Calculated properties

Calculations on rhombohedral ordered Sn$_{0.5}$Si$_{0.5}$C (R3m, rhombohedral) with PET-OMAD-S (machine-learned potential) yield a G$_H$ of 104.6 GPa, a Young's modulus E in the Hill approximation of 252.5 GPa, an elastic stiffness coefficient c$_{11}$ of 300.4 GPa, an elastic stiffness coefficient c$_{12}$ of 93.52 GPa, an elastic stiffness coefficient c$_{13}$ of 27.61 GPa and an elastic stiffness coefficient c$_{33}$ of 393.7 GPa.
Calculations on FeCo3GeSi3 (R3) with PET-OMat-S (machine-learned potential) yield a G$_H$ of 104.0 GPa, a Young's modulus E in the Hill approximation of 264.6 GPa, an elastic stiffness coefficient c$_{11}$ of 330.9 GPa, an elastic stiffness coefficient c$_{12}$ of 121.6 GPa, an elastic stiffness coefficient c$_{13}$ of 124.8 GPa and an elastic stiffness coefficient c$_{33}$ of 334.9 GPa.
With MACE-MPA-0 (machine-learned potential), we obtain for hexagonal AlScIn$_2$O$_6$ (P$\bar{6}$m2, hexagonal) a G$_H$ of 68.87 GPa, a Young's modulus E in the Hill approximation of 180.6 GPa, an elastic stiffness coefficient c$_{11}$ of 248.2 GPa, an elastic stiffness coefficient c$_{12}$ of 142.3 GPa, an elastic stiffness coefficient c$_{13}$ of 99.75 GPa and an elastic stiffness coefficient c$_{33}$ of 257.1 GPa.
Calculations on monoclinic CuZrHfP (P2$_1$/m, monoclinic) with MACE-MPA-0 (machine-learned potential) yield a G$_H$ of 81.92 GPa, a Young's modulus E in the Hill approximation of 209.6 GPa, an isotropic Poisson ratio (VRH) of 0.279, a polycrystalline P-wave velocity of 5.429 km s⁻¹, a polycrystalline shear wave velocity of 3.004 km s⁻¹ and a Debye temperature from elastic wave velocities of 390.2 K.
With PET-OMAD-S (machine-learned potential), we obtain for pyrite-type GeO$_2$ a G$_H$ of 150.9 GPa, a Young's modulus E in the Hill approximation of 379.2 GPa, an elastic stiffness coefficient c$_{11}$ of 456.0 GPa, an elastic stiffness coefficient c$_{12}$ of 161.1 GPa, an elastic stiffness coefficient c$_{44}$ of 153.2 GPa and an isotropic Poisson ratio (VRH) of 0.256. In the lab, GeO2 (amorphous) shows a Poisson's ratio of 0.214 (glass). In the lab, GeO2 (amorphous, vitreous) shows a Young's modulus of 43.3 GPa (298 K). In the lab, GeO2 (rutile, P42/mnm) shows a shear modulus of 150.9 GPa (293 K, Hill average of single-crystal elastic constants, ultrasonic pulse).
With PBEsol, we obtain for rhombohedral NbVLi$_2$O$_6$ (R$\bar{3}$, rhombohedral) a G$_H$ of 103.2 GPa, a Young's modulus E in the Hill approximation of 251.5 GPa, an elastic stiffness coefficient c$_{11}$ of 286.3 GPa, an elastic stiffness coefficient c$_{12}$ of 57.00 GPa and an elastic stiffness coefficient c$_{13}$ of 90.61 GPa.
With MEAM (force field), we obtain for MnFeCo6 (P4/mmm) a G$_H$ of 77.48 GPa, a Young's modulus E in the Hill approximation of 205.9 GPa, an elastic stiffness coefficient c$_{11}$ of 267.5 GPa, an elastic stiffness coefficient c$_{12}$ of 170.3 GPa, an elastic stiffness coefficient c$_{13}$ of 164.9 GPa and an elastic stiffness coefficient c$_{33}$ of 266.6 GPa.
With PBE, we obtain for GaAl2P2As (Imm2) a G$_H$ of 45.43 GPa, a Young's modulus E in the Hill approximation of 113.5 GPa, an isotropic Poisson ratio (VRH) of 0.249, an empirical-model Hv of 6.859 GPa and a polycrystalline P-wave velocity of 6.402 km s⁻¹.